## rubidium niobate (space group P4mm)
r2SCAN+rVV10 results
density: 5.53 g/cm³
energy above competing phases: -54 meV/atom
cohesive energy: 5.97 eV/atom

## Bi₂CrRhO₆ (space group R3)
r2SCAN+U results
density: 9.10 g/cm³
energy above competing phases: 41 meV/atom

## Li₃Pt₄Ge (space group I4/mmm)
r2SCAN results
density: 14.03 g/cm³
energy above competing phases: 15 meV/atom
cohesive energy: 4.56 eV/atom
states at Fermi level: 0.13 per eV per atom

## tantalum carbide (space group P6₃/mmc)
PBEsol results
density: 14.68 g/cm³
energy above competing phases: 10 meV/atom
states at Fermi level: 0.19 per eV per atom
measured: TaC (face-centred cubic, Fm-3m): density 14.3 g/cm³

## 2H-tungsten diselenide
r2SCAN+rVV10 results
density: 9.00 g/cm³
energy above competing phases: 8 meV/atom
cohesive energy: 5.21 eV/atom
measured: density 9.2 g/cm³, cohesive energy 5.13 eV per atom (heats of formation)

## H₃PO₂ (space group C2)
r2SCAN+rVV10 results
density: 1.62 g/cm³
energy above competing phases: 72 meV/atom
cohesive energy: 3.74 eV/atom
measured: H3PO2 (phase not stated): density 1.49 g/cm³ (298 K)

## hafnium tungstate (space group C2/c)
r2SCAN+U results
density: 7.78 g/cm³
energy above competing phases: 24 meV/atom

## KZr₂Ni₂Bi₃ (space group P3̄m1)
r2SCAN results
density: 7.89 g/cm³
cohesive energy: 4.04 eV/atom
states at Fermi level: 0.317 per eV per atom

## Rh₃Sn₂Ge (space group P6̄)
r2SCAN results
density: 9.30 g/cm³
energy above competing phases: 71 meV/atom
cohesive energy: 4.91 eV/atom
states at Fermi level: 0.28 per eV per atom

## Rb₃TlNd₄Te₈ (space group R3̄m)
r2SCAN+rVV10 results
density: 5.60 g/cm³
energy above competing phases: 3 meV/atom

## CrZrV₂O₆ (space group R3)
r2SCAN results
density: 5.27 g/cm³
energy above competing phases: 50 meV/atom
cohesive energy: 6.36 eV/atom

## YPdGa₆ (space group P4/mmm)
r2SCAN results
density: 6.96 g/cm³
energy above competing phases: 18 meV/atom
cohesive energy: 3.62 eV/atom
states at Fermi level: 0.27 per eV per atom

## WMoSe₂S₂ (space group Pm)
r2SCAN+rVV10 results
density: 7.18 g/cm³
energy above competing phases: 22 meV/atom
cohesive energy: 5.12 eV/atom

## Si2O(O2)3 (space group R-3m)
r2SCAN results
density: 1.79 g/cm³
energy above competing phases: 639 meV/atom
cohesive energy: 4.63 eV/atom

## Ta2Zn3Al14Ge (space group R-3m)
r2SCAN results
density: 5.29 g/cm³
energy above competing phases: 134 meV/atom
cohesive energy: 3.74 eV/atom
states at Fermi level: 0.42 per eV per atom

## MnOs₃B₈ (space group P6₃/mmc)
PBEsol results
density: 11.48 g/cm³
energy above competing phases: -20 meV/atom
states at Fermi level: 0.23 per eV per atom

## TiO(SeO₃) (space group C2/c)
r2SCAN+D4 results
density: 4.04 g/cm³
energy above competing phases: 20 meV/atom

## Zr₃Co (space group Pnma)
r2SCAN results
density: 6.86 g/cm³
cohesive energy: 5.57 eV/atom
states at Fermi level: 1.207 per eV per atom
measured: Zr3Co (PuBr3 (BRe3) type, Cmcm): density 7.07 g/cm³

## RuSi₇ (space group R3̄)
r2SCAN results
density: 3.87 g/cm³
energy above competing phases: 198 meV/atom
cohesive energy: 4.89 eV/atom

## Bi₃Te (space group P3̄m1)
r2SCAN+rVV10 results
density: 9.17 g/cm³
energy above competing phases: 80 meV/atom
cohesive energy: 2.57 eV/atom
states at Fermi level: 0.55 per eV per atom

## ordered Mg₀.₂₅Hg₀.₇₅Te (space group I4̄2m)
r2SCAN+rVV10 results
density: 6.86 g/cm³
energy above competing phases: 13 meV/atom
cohesive energy: 2.12 eV/atom

## Na₃Li₂Ge₃ (space group P6₃/mcm)
r2SCAN results
density: 3.06 g/cm³
energy above competing phases: 160 meV/atom
cohesive energy: 2.36 eV/atom
states at Fermi level: 0.44 per eV per atom

## tin selenide (space group Pbca)
r2SCAN results
density: 5.54 g/cm³
energy above competing phases: 23 meV/atom
cohesive energy: 3.33 eV/atom
measured: SnSe (Pnma): density 6.13 g/cm³, cohesive energy 619 kJ/mol (heats of formation)

## LaBiO₂Te (space group Cmcm)
r2SCAN results
density: 7.89 g/cm³
cohesive energy: 4.96 eV/atom

## (C2H6)(CH4)(HCl)2(PBrF2) (space group P1)
r2SCAN+rVV10 results
density: 1.60 g/cm³
energy above competing phases: 44 meV/atom
cohesive energy: 3.48 eV/atom

## Be₂AlCN (space group R3m)
r2SCAN results
density: 2.85 g/cm³
energy above competing phases: 109 meV/atom
cohesive energy: 5.44 eV/atom

## LuMoO₄ (space group C2/c)
r2SCAN+U results
density: 7.90 g/cm³
energy above competing phases: -13 meV/atom

## GaVO₂(OH)₂ (space group C2/m)
r2SCAN+rVV10 results
density: 4.35 g/cm³
energy above competing phases: 35 meV/atom
cohesive energy: 4.92 eV/atom

## calcium hafnate (space group R3c)
r2SCAN results
density: 6.81 g/cm³
energy above competing phases: 16 meV/atom
cohesive energy: 7.03 eV/atom

## ZrO(SeO₃) (space group P2₁/m)
r2SCAN+D4 results
density: 4.52 g/cm³
energy above competing phases: 61 meV/atom

## BiAsTe₃ (space group R3m)
r2SCAN+rVV10 results
density: 7.02 g/cm³
energy above competing phases: 32 meV/atom
cohesive energy: 2.73 eV/atom

## fergusonite LuNbO4 (space group C2/c)
r2SCAN results
density: 7.75 g/cm³
energy above competing phases: -105 meV/atom
cohesive energy: 7.11 eV/atom